Computed values

We ran PBEsol on CoGeF4 (space group C2/c) (at 3 GPa) and found that its net magnetization is 0.50 Bohr magnetons per atom.

When Hf₃TiPt₆ (space group Amm2) is calculated with WC, the density of states within about 0.2 eV of the Fermi energy is 0.515 states/eV per atom.